Task: estimate the r²SCAN result for Ba5HSb3 (I4/mcm, No. 140).
Answer: heat of formation -1.21 eV atom⁻¹

Q: What does r²SCAN give for O2RbSc (P6_3/mmc, No. 194)?
A: The density is 4.61 g/cm^3, the energy relative to competing phases is -25 meV atom⁻¹ and the cohesion energy is 5.54 eV atom⁻¹.

Q: What does r²SCAN with spin-orbit coupling in second variation give for Al5Mn (R-3c, No. 167)?
A: The r2SCAN orbital moment on the atom with the largest magnetic moment is 0.010 Bohr magnetons.

Task: estimate the r²SCAN result for the antiperovskite CCo3Mg (100) surface.
Answer: E_surf 2.07 J/m^2

Task: estimate the r²SCAN result for AgAsCu2S4 (I-42m, No. 121).
Answer: density 4.68 g/cm^3, energy relative to competing phases 21 meV atom⁻¹ and cohesion energy 3.41 eV atom⁻¹

Q: What does r²SCAN give for Gd2CoSn4 (Pnma) (remark: the magnetic order is undecided)?
A: The net spin moment is 0.01 μ_B/atom.

Task: estimate the r²SCAN result for the Ga6MnNd2 (110) surface (Fm-3m, No. 225).
Answer: vacuum work function 4.04 eV

Q: What does PBEsol+DMFT at 600 K with a fixed double counting, paramagnetic give for CoHf (Pm-3m, No. 221)?
A: The DMFT spectral gap in the paramagnetic state is 0.0 eV, the DMFT quasiparticle mass enhancement m*/mb is 1.74, the γ per formula unit (DMFT) is 9.1 mJ/(mol K²), the largest single-axis instantaneous local moment from dynamical mean-field theory is 1.50 Bohr magnetons and the largest PM-state long-lived site magnetic moment along one axis calculated with DMFT is 0.49 Bohr magnetons.

Q: What does r²SCAN give for AlTc2Ti3 (P4/mmm, No. 123)?
A: The net spin moment is 0.00 μ_B/atom.

Task: estimate the r²SCAN result for B3Mn5 (I4/mcm, No. 140).
Answer: net spin moment 1.08 μ_B/atom

Q: What does r²SCAN give for MgS2Zn (Pna2_1, No. 33)?
A: The bulk modulus is 68 GPa.

Task: estimate the r²SCAN result for the Mn4OsV5 (105) surface (P4/mmm, No. 123).
Answer: E_surf 2.39 J/m^2

Task: estimate the r²SCAN+rVV10 result for MgO.
Answer: density 3.62 g/cm^3, energy relative to competing phases -1578 meV atom⁻¹ and cohesion energy 5.36 eV atom⁻¹
Experimentally, it has a density of 3570 kg/m³, or 3.57 g/cm³ (323 to 373 K) and a cohesive energy of 998.57 kJ/mol (standard enthalpy of atomisation at 298 K).

Task: estimate the r²SCAN result for the AlAu2Zr (012) surface (Pmmn, No. 59).
Answer: E_surf 1.25 J/m^2

Task: estimate the the RPA on the volume (on r²SCAN's orbitals) result for CuRbTe (P4/nmm, No. 129).
Answer: V0 (RPA) 28.71 Å^3/atom

Q: What does AFQMC on cohesion (against r²SCAN) give for AsIn4P3 (Amm2, No. 38)?
A: The AFQMC correction to E_coh is 0.12 eV atom⁻¹.

Q: What does r²SCAN give for the TaZn3 (221) surface (Pm-3m, No. 221)?
A: The vacuum work function is 4.33 eV.

Task: estimate the r²SCAN result for the C4NiSc3 (110) surface (Immm, No. 71) (nonmagnetic calculation).
Answer: E_surf 1.85 J/m^2

Task: estimate the r²SCAN+rVV10 result for Suzuki phase Br8Li6Mg (metal: Li).
Answer: lower limit of the electrochemical stability window vs. Li 0.90 V, specific capacity for the first step of reduction by lithium 76 mAh/g, oxidation potential vs. Li metal 3.47 V and theoretical Li capacity of the first oxidation plateau 152 mAh/g

Q: What does r²SCAN+rVV10 give for Sc3SiTe2 (C2/m, No. 12)?
A: The bulk modulus is 72 GPa.

Q: What does r²SCAN give for Magnéli phase O9V5?
A: The net spin moment is 0.50 μ_B/atom.

Task: estimate the the RPA on a reaction (on r²SCAN's orbitals) result for La3AlS6 (Cmc21).
Answer: energy required to release solid sulfur (RPA) 2.32 eV per S atom

Q: What does r²SCAN give for Al2B2Fe (P4/mbm, No. 127)?
A: The cell volume per atom is 9.5 Å^3/atom.

Q: What does r²SCAN give for N3TaZr (Ibca, No. 73)?
A: The calculated smallest direct gap is 1.44 eV and the calculated band gap in the presence of spin-orbit coupling is 1.44 eV.

Task: estimate the r²SCAN result for Ca2GeO4 (P-3m1, No. 164).
Answer: net spin moment 0.00 μ_B/atom

Task: estimate the r²SCAN result for Al8Cr5 (R3m, No. 160).
Answer: largest atomic magnetic moment 2.87 Bohr magnetons, magnetic polarization J 0.11 T and abs(P(EF)) 19 %

Q: What does r²SCAN+rVV10 give for orthorhombic Cu2S4SiZn?
A: The density is 4.09 g/cm^3, the energy relative to competing phases is -16 meV atom⁻¹ and the cohesion energy is 4.06 eV atom⁻¹.
As measured, it has a density of 3.94 g/cm³ (orthorhombic wurtz-stannite, observed).

Q: What does r²SCAN give for the CoGa3Tm (100) surface (Pnma, No. 62)?
A: The vacuum work function is 4.33 eV.

Q: What does r²SCAN give for Ir2SiY2 (C2/c, No. 15)?
A: The density is 9.94 g/cm^3, the energy relative to competing phases is 23 meV atom⁻¹, the cohesion energy is 6.47 eV atom⁻¹ and the density of states at the Fermi level is 0.68 per eV per atom.

Task: estimate the HSE result for AlO6TaZr (P4_2nm, No. 102).
Answer: calculated smallest direct gap 4.41 eV

Q: What does r²SCAN give for Cu3In4N5Sr8 (Immm, No. 71)?
A: The G-modulus is 29 GPa and the tensile modulus is 74 GPa.

Q: What does r²SCAN give for CCoY2 (Immm, No. 71)?
A: The net spin moment is 0.00 μ_B/atom.